Computed values

[r2SCAN] Sr6YRh(BO3)6 (R-3, rhombohedral): n-type DOS effective mass = 11 m_0, electron effective density of states (Nc) at 300 K = 9.7e+20 per cm³, energy difference between the first and second conduction bands = 0.00 eV, effective mass (holes) = 20 m_0, density of states effective mass of holes = 19 m_0, valence-band effective DOS at 300 K = 2.1e+21 per cm³
[r2SCAN] LiEu3SiO4Cl3 (Pmna, orthorhombic): stiffness matrix element C11 = 75.2 GPa, stiffness matrix element C12 = 31.9 GPa, stiffness matrix element C13 = 32.4 GPa, stiffness matrix element C22 = 108 GPa, stiffness matrix element C23 = 29.7 GPa, stiffness matrix element C33 = 74.1 GPa